Simulation summary

Q: What does PET-MAD-S 1.6 (machine-learned potential) give for the point defect V_Ge× (site 2 of 2) in rhombohedral GST427 (52-atom simulation cell, with respect to the elemental phases) (remark: doubtful: it includes the strain energy of another functional's geometry)?
A: The energy of formation is -0.20 eV.

Q: What does MS-B86bl give for Na6Np2O7N (space group P1, triclinic) (pair in the far arrangement)?
A: The total magnetic moment per cell is 6 μ_B and the maximum atom-resolved spin moment is 1.966 μ_B.

Task: estimate the HSE result for Pt5Ni6 (space group P1, triclinic).
Answer: density of states within about 0.4 eV of the Fermi energy 0.318 states/eV per atom, spin polarization near E_F -30.33 % and maximum atom-resolved spin moment 1.238 μ_B

Task: estimate the GGA-PBEsol result for the point defect V_In× (site 1 of 2) in ScIn3Al4N8 (space group C2, monoclinic) (32-atom simulation cell, with respect to the elemental phases) (remark: doubtful: the cell, or its vacuum, may be too small for this result).
Answer: energy of formation 5.26 eV

Measurements on ZnSe (zincblende, F-43m) find a band gap of 2.82 eV (0 K).
Q: What does HSE give for zinc monoselenide (ZnSe) (space group R3m, rhombohedral)?
A: The theoretical min. direct gap is 2.361 eV.

Task: estimate the PET-MAD-S 1.6+D3(BJ) (machine-learned potential) result for the InGaAsSb(010) surface (space group Cm, monoclinic) (t_film = 8.6 Å).
Answer: surface energy γ 0.61 J/m²

Task: estimate the DFT-LDA result for a neutral Cd vacancy (site 1 of 2) in Mg2Cd2S3Te (space group R3m) (32-atom cell).
Answer: maximum atom-resolved spin moment 0.000 μ_B

Q: What does r²SCAN give for Ga7AlAs2Sb6 (space group Cm, monoclinic)?
A: The unit-cell edge length a is 14.76 angstrom, the unit-cell parameter b is 8.522 angstrom and the c lattice constant is 7.364 angstrom.

Task: estimate the PBEsol+SOC result for the Ti7Co6(10-11) surface (space group R-3m, rhombohedral) (t_film = 4.2 Å) (remark: doubtful: the result may owe much to the strain of another method's geometry).
Answer: work function 4.03 eV

Task: estimate the GGA-PBEsol result for the ScSnTe(101) surface (space group P4/nmm, tetragonal) (t_film = 11.1 Å) (remark: doubtful).
Answer: density of states within about 0.2 eV of the Fermi energy 0.629 states/eV per atom

Task: estimate the TASK result for Zr6AuSn (space group Pm-3, cubic).
Answer: density of states within about 0.4 eV of the Fermi energy 0.703 states/eV per atom

Task: estimate the rev-vdW-DF2 result for the point defect La_Pd× in LaPdZnGe2 (space group I-4m2, tetragonal) (25 atoms/cell) (remark: doubtful: the average over energy may be far from the value at the Fermi level itself, and can even change the other way).
Answer: density of states within about 0.4 eV of the Fermi energy 0.368 states/eV per atom